In the lab, Mg2Ge (Fm-3m) shows a band gap of 0.55 eV (polycrystal, thermal gap, extrapolated to 0 K). SCAN predicts that antifluorite dimagnesium germanide (Fm-3m, No. 225) has a theoretical widest gap near the Fermi level of 0.360 eV and a theoretical gap between filled and empty levels of 0.360 eV.

DD-RSH-CAM predicts that Cs4HCl2Br (P2/m, No. 10) has a theoretical widest gap near the Fermi level of 6.189 eV and a theoretical gap between filled and empty levels of 6.189 eV.